{"compound": "W2S3Se", "space_group": "Cm", "system": "two-dimensional structure, layer number N = 1", "method": "LDA", "calculated bandgap [eV]": 1.8}
{"compound": "La3Rh9B2Sb", "space_group": "P-3m1", "system": "Cl-for-B substitution, 1 in every 4 substituted", "method": "OFR2", "density of electronic states g(E) within roughly 0.4 eV on either side of the Fermi level [states/eV per atom]": 0.649}
{"compound": "La2Rh2Zn", "space_group": "C2/c", "method": "r2SCAN", "formation energy [eV per atom]": -0.7}
{"compound": "Pt5SSe8Te", "space_group": "P3m1", "method": "HSE06+D3(BJ)", "density of electronic states g(E) within roughly 0.4 eV on either side of the Fermi level [states/eV per atom]": 0.176}